First-principles data

When the gas-phase dissociative electron attachment e⁻ + MgH(OMe) → Mg(OMe)⁻ + H is calculated with CCSD(T)//ωB97X-D3(BJ) (remark: not checked against measurements), the 0 K thermochemical threshold energy is 1.76 eV. When dissociative ionization of gas-phase GeH₂Cl by electron impact to give GeHCl⁺ + H + 2e⁻ is calculated with B2GP-PLYP-D3(BJ)//ωB97X-D3(BJ) (remark: not checked against measurements), the 0 K thermochemical threshold energy is 11.18 eV. When the TaCl₄(C₂H₄) + Cl⁺ + 2e⁻ channel in the electron ionization of gas-phase TaCl₅(C₂H₄) is calculated with ωB97M-V//ωB97X-D3(BJ) (remark: not checked against measurements), the 0 K thermochemical threshold energy is 16.38 eV. When dissociative ionization of gas-phase RuCl₂Br₂ by electron impact to give RuCl₂Br⁺ + Br + 2e⁻ is calculated with CCSD(T)//ωB97X-D3(BJ) (remark: not checked against measurements; some of this molecule's thresholds have a large triples correction; a ground state's spin is unsure), the 0 K thermochemical threshold energy is 11.30 eV. When the dissociation of an isolated MnOCl₂ molecule into MnCl₂ and O⁻ upon capture of a free electron is calculated with ωB97M-V//ωB97X-D3(BJ) (remark: not checked against measurements), the 0 K thermochemical threshold energy is 0.67 eV. When dissociative ionization of gas-phase SbOCl₂ by electron impact to give SbOCl⁺ + Cl + 2e⁻ is calculated with PBE0-D3(BJ)//ωB97X-D3(BJ) (remark: not checked against measurements), the 0 K thermochemical threshold energy is 11.74 eV. When the gas-phase dissociative ionization e⁻ + NHiPr → MeCH=NH⁺ + CH3 + 2 e⁻ (parent molecule: isopropylaminyl radical) is calculated with CCSD(T)//ωB97X-D3(BJ) (remark: not checked against measurements), the 0 K thermochemical threshold energy is 10.16 eV. We ran ωB97M-V//ωB97X-D3(BJ) on the gas-phase dissociative ionization e⁻ + Ir(MeCp)(chd) → Ir(chd) + MeCp⁺ + 2 e⁻ (chd: 1,3-cyclohexadiene) (remark: not checked against measurements; a ground state's spin is unsure) and found that its 0 K thermochemical threshold energy is 13.57 eV. When the gas-phase dissociative electron attachment e⁻ + RhCl(OH) → RhCl + OH⁻ is calculated with CCSD(T)//ωB97X-D3(BJ) (remark: not checked against measurements), the 0 K thermochemical threshold energy is 1.30 eV. We ran PBE0-D3(BJ)//ωB97X-D3(BJ) on the gas-phase dissociative ionization e⁻ + AlBr3(NCMe) → AlBr2(NCMe) + Br⁺ + 2 e⁻ (NCMe: acetonitrile) (remark: not checked against measurements) and found that its 0 K thermochemical threshold energy is 16.17 eV. When the gas-phase dissociative electron attachment e⁻ + MoH2Cl2 → MoHCl2 + H⁻ is calculated with B2GP-PLYP-D3(BJ)//ωB97X-D3(BJ) (remark: not checked against measurements), the 0 K thermochemical threshold energy is 1.95 eV. When the gas-phase dissociative electron attachment e⁻ + ZnMe(NiPr2) → Zn(NiPr2)⁻ + CH3 is calculated with B2GP-PLYP-D3(BJ)//ωB97X-D3(BJ) (remark: not checked against measurements), the 0 K thermochemical threshold energy is 1.96 eV. When the O-loss channel forming WOF₂⁻ in DEA to gaseous WO₂F₂ is calculated with r2SCAN-D4//ωB97X-D3(BJ) (remark: not checked against measurements), the 0 K thermochemical threshold energy is 5.95 eV. When the gas-phase dissociative ionization e⁻ + Ti(OEt)3 → Ti(OEt)2⁺ + OEt + 2 e⁻ is calculated with ωB97M-V//ωB97X-D3(BJ) (remark: not checked against measurements; a structure keeps a stray imaginary mode), the 0 K thermochemical threshold energy is 10.76 eV. We ran PBE0-D3(BJ)//ωB97X-D3(BJ) on the electron-impact fragmentation of WO₂F gas into the cation WOF⁺ and the atomic anion O⁻ (remark: not checked against measurements) and found that its 0 K thermochemical threshold energy is 14.42 eV. When the capture of a free electron by vapor-phase SiF₃(NiPr₂) with dissociation to SiF₃⁻ + NiPr₂ is calculated with PBE0-D3(BJ)//ωB97X-D3(BJ) (remark: not checked against measurements), the 0 K thermochemical threshold energy is 2.01 eV. We ran r2SCAN-D4//ωB97X-D3(BJ) on the gas-phase ion-pair formation e⁻ + AlHBr2 → AlBr2⁺ + H⁻ + e⁻ (remark: not checked against measurements) and found that its 0 K thermochemical threshold energy is 10.31 eV. We ran r2SCAN-D4//ωB97X-D3(BJ) on the PH₃⁺ + Ru(CO)₄ + 2e⁻ fragmentation channel of gas-phase Ru(CO)₄(PH₃) under electron impact (remark: not checked against measurements) and found that its 0 K thermochemical threshold energy is 10.93 eV. When the gas-phase dissociative electron attachment e⁻ + ZnEt(SMe) → Zn(SMe)⁻ + C2H5 is calculated with CCSD(T)//ωB97X-D3(BJ) (remark: not checked against measurements), the 0 K thermochemical threshold energy is 1.26 eV. When the gas-phase dissociative electron attachment e⁻ + Cu(OMe) → Cu⁻ + OCH3 is calculated with r2SCAN-D4//ωB97X-D3(BJ) (remark: not checked against measurements), the 0 K thermochemical threshold energy is 1.21 eV. When the gas-phase dissociative ionization e⁻ + GeH3Me → GeH2Me⁺ + H + 2 e⁻ is calculated with ωB97M-V//ωB97X-D3(BJ) (remark: not checked against measurements), the 0 K thermochemical threshold energy is 10.81 eV. We ran r2SCAN-D4//ωB97X-D3(BJ) on the gas-phase ion-pair formation e⁻ + MoO2Cl(OEt) → MoOCl(OEt)⁺ + O⁻ + e⁻ (remark: not checked against measurements) and found that its 0 K thermochemical threshold energy is 12.98 eV. When FeH(g) + e⁻ → Fe(g) + H⁻(g) is calculated with CCSD(T)//ωB97X-D3(BJ) (remark: not checked against measurements; spin-contaminated), the 0 K thermochemical threshold energy is 1.05 eV. We ran ωB97M-V//ωB97X-D3(BJ) on the gas-phase dissociative ionization e⁻ + Ti(OiPr) → Ti⁺ + OiPr + 2 e⁻ (remark: not checked against measurements; unsure, as CCSD(T) disagrees; a ground state's spin is unsure) and found that its 0 K thermochemical threshold energy is 10.47 eV. We ran PBE0-D3(BJ)//ωB97X-D3(BJ) on the electron-impact fragmentation of WOCl₄ gas into the cation WCl₄⁺ and the atomic anion O⁻ (remark: not checked against measurements) and found that its 0 K thermochemical threshold energy is 12.65 eV. We ran PBE0-D3(BJ)//ωB97X-D3(BJ) on the gas-phase dissociative electron attachment e⁻ + Ru(allyl)2(CO)2 → Ru(allyl)(CO)2⁻ + allyl (remark: not checked against measurements) and found that its 0 K thermochemical threshold energy is 0.62 eV. When the gas-phase dissociative ionization e⁻ + Ru(EtCp)Me(CO)2 → RuMe(CO)2 + EtCp⁺ + 2 e⁻ is calculated with PBE0-D3(BJ)//ωB97X-D3(BJ) (remark: not checked against measurements; a ground state's spin is unsure), the 0 K thermochemical threshold energy is 11.91 eV. When the gas-phase dissociative ionization e⁻ + Zr(vinyl)Cl3 → ZrCl3⁺ + C2H3 + 2 e⁻ is calculated with B2GP-PLYP-D3(BJ)//ωB97X-D3(BJ) (remark: not checked against measurements), the 0 K thermochemical threshold energy is 11.29 eV. We ran PBE0-D3(BJ)//ωB97X-D3(BJ) on the gas-phase dissociative ionization e⁻ + SiF2(NHMe) → SiF(NHMe) + F⁺ + 2 e⁻ (remark: not checked against measurements) and found that its 0 K thermochemical threshold energy is 21.93 eV. We ran B2GP-PLYP-D3(BJ)//ωB97X-D3(BJ) on the AsOCl₂ + Cl⁺ + 2e⁻ channel in the electron ionization of gas-phase AsOCl₃ (remark: not checked against measurements) and found that its 0 K thermochemical threshold energy is 15.83 eV. We ran ωB97M-V//ωB97X-D3(BJ) on the gas-phase dissociative electron attachment e⁻ + SbH2Br → SbH2 + Br⁻ (remark: not checked against measurements) and found that its 0 K thermochemical threshold energy is -0.64 eV. When the gas-phase dissociative ionization e⁻ + Pt(OH)2 → Pt(OH)⁺ + OH + 2 e⁻ is calculated with CCSD(T)//ωB97X-D3(BJ) (remark: not checked against measurements; a ground state's spin is unsure), the 0 K thermochemical threshold energy is 12.78 eV.